At the DFT (r2SCAN) level, PtHg2 (space group P4/mmm, tetragonal) shows an optical absorption per unit volume of a small spherical particle in water between 400 and 700 nm of 29 μm²/μm³ and an optical absorption per unit volume of a small spherical particle in water between 700 and 1350 nm of 6.7 μm²/μm³.

At the DFT (r2SCAN) level, Y2PtAs2 (space group P63mc, hexagonal) shows a reflectance (λ = 450 nm) of 40 %, a reflectance (λ = 550 nm) of 37 %, a reflectance (λ = 633 nm) of 47 % and a reflectance (λ = 650 nm) of 47 %.

According to DFT (r2SCAN), CsMn5S8 (space group P1) has an electron density-of-states effective mass of 1.7 mₑ, a Nc at room temperature of 5.8e+19 cm^-3, an energy offset of the next same-spin conduction band of 0.23 eV, an energy separation to the opposite-spin conduction band minimum of 0.04 eV, a hole mass of 2.0 mₑ and a hole density-of-states effective mass of 2.4 mₑ.

At the DFT (r2SCAN) level, La2Rh3Ir2B4 (space group Fmmm, orthorhombic) shows a modulus of rigidity (G) of 100 GPa, a Young's modulus (Y) of 257 GPa, a ν of 0.28, a ρ of 10.6 g/cm^3, a modulus of hydrostatic compression of 194 GPa and an elastic anisotropy index Aᵁ of 0.23.

At the r²SCAN+rVV10 level, La4Sb3Te (space group P2/c, monoclinic) shows a product of resistivity and electron mean free path along the least favourable axis of 35.9 ×10⁻¹⁶ Ω m².

According to r²SCAN+rVV10, BaCaMgSbP (space group Cmc21, orthorhombic) has a calculated smallest same-k valence-to-conduction gap with SOC of 1.05 eV.

At the hybrid DFT (HSE06) level, Zn3Al2SeS5 (space group R3, rhombohedral) shows a calculated minimum direct band gap of 3.47 eV and a calculated band gap with SOC of 3.41 eV.

At the DFT (r2SCAN) level, Sr2NiIr3As4 (space group P-4m2) shows an absolute value of eQV_zz/h at the nickel nucleus of 4.40 MHz and a maximum nickel nuclear quadrupole resonance (NQR) frequency of 2.20 MHz.

At the DFT (r2SCAN) level, HfTa(PO4)3 (space group R3c, rhombohedral) shows a number of electrons in occupied 2p states per O atom of 5.0 and an occupied O 2p band centre relative to the VBM of -2.83 eV.

At the DFT (r2SCAN) level, BaCaZn4 (space group Immm, orthorhombic) shows an average volume per atom of 24.9 A^3/atom.

At the hybrid DFT (HSE06) level, Li4CuH5 (space group R-3m, rhombohedral) shows a calculated minimum direct band gap of 2.00 eV and a calculated band gap with SOC of 2.00 eV.

At the DFT (r2SCAN) level, Mn3Ni2RhAs3 (space group Amm2, orthorhombic) shows a principal component of the electric field gradient at the nickel site of -1.68 ×10²¹ V/m², a (Vxx − Vyy)/Vzz at the Ni site of 0.31, an absolute value of eQV_zz/h at the nickel nucleus of 6.59 MHz, a maximum nickel nuclear quadrupole resonance (NQR) frequency of 3.35 MHz, a principal component of the electric field gradient at the rhodium site of 0.83 ×10²¹ V/m² and a (Vxx − Vyy)/Vzz at the Rh site of 0.60.